Simulation summary

LAK on r2SCAN geometries gives Bi-doped SnO2 (P42/mnm, 6.25% of Sn sites substituted, 1.7×10²¹ cm⁻³) (periodically doped with neutral impurities, r2SCAN cell parameters from before doping, excluding SOC) (remark: not checked against measurements; its carriers are neither clearly free nor bound) a computed mean energy of the minority-spin Bi s level in the gap (above the valence band edge) of 2.19 eV, a computed bottom of the minority-spin Bi s level in the gap (above the valence band edge) of 1.81 eV, a computed top of the minority-spin Bi s level in the gap (above the valence band edge) of 2.33 eV, a filling of the minority-spin Bi s level in the gap of 0.0 % and a share on Bi of the minority-spin Bi s level in the gap of 32 %.